formula & symmetry & case & theory & remark & result \\
\hline
ω-tungsten diboride & - & Li atom occupying a W lattice site, site fraction 1/16 & HSE06 & - & D(E) averaged from about 0.4 eV below to about 0.4 eV above E$_F$ 0.218 states/eV per atom \\
TaCo$_4$Ag & #216 & neutral O interstitial, 24-site supercell & HSE06 & doubtful: the cells may be in different spin or electronic states, so their differences needn't come from the stated change & D(E) averaged from about 0.4 eV below to about 0.4 eV above E$_F$ 0.293 states/eV per atom; DOS spin polarization near E$_F$ -8.00 %; net spin magnetisation per cell 25.83 μ_B; maximum local spin moment 2.051 μ_B \\
CrMnRh4Al2 & P4/mmm & Ni substituting for Cr, 1 in 4 & PBEsol & - & D(E) averaged from about 0.4 eV below to about 0.4 eV above E$_F$ 0.704 states/eV per atom; DOS spin polarization near E$_F$ 58.87 %; net spin magnetisation per cell 26.39 μ_B; maximum local spin moment 3.573 μ_B \\
CsNaHgF$_6$ & #149 & neutral O interstitial, 27-site supercell & vdW-DF-cx & - & D(E) averaged from about 0.4 eV below to about 0.4 eV above E$_F$ 0.414 states/eV per atom \\
HfSnS$_2$Te$_2$ & #156 & - & LDA & - & D(E) averaged from about 0.4 eV below to about 0.4 eV above E$_F$ 0.298 states/eV per atom \\
Y$_2$PdAg & #123 & - & WC & - & D(E) averaged from about 0.4 eV below to about 0.4 eV above E$_F$ 0.742 states/eV per atom \\
TiHf$_4$NbC$_6$ & #156 & P atom occupying a C lattice site (site 1 of 6), site fraction 1/24 & PBEsol & doubtful & D(E) averaged from about 0.4 eV below to about 0.4 eV above E$_F$ 0.211 states/eV per atom \\
Hf2S & P63/mmc & Sb substituting for Hf, 1 in 16 & PBEsol & - & D(E) averaged from about 0.4 eV below to about 0.4 eV above E$_F$ 0.508 states/eV per atom \\
TiNi$_4$Au & #216 & neutral Ti vacancy, 24-site supercell & r2SCAN-L & - & D(E) averaged from about 0.4 eV below to about 0.4 eV above E$_F$ 1.054 states/eV per atom \\
Sr$_3$CaHf$_4$Sb$_8$ & #166 & - & LDA & - & D(E) averaged from about 0.4 eV below to about 0.4 eV above E$_F$ 0.260 states/eV per atom \\
La$_2$RuIr$_3$ & #194 & In atom occupying an Ir lattice site, 16.7% In doping & HSE06 & - & D(E) averaged from about 0.4 eV below to about 0.4 eV above E$_F$ 0.552 states/eV per atom \\
ordered IrIn$_{0.5}$Ga$_{0.5}$ & #123 & Tl atom occupying a Ga lattice site, site fraction 1/8 & r²SCAN & - & D(E) averaged from about 0.4 eV below to about 0.4 eV above E$_F$ 0.306 states/eV per atom \\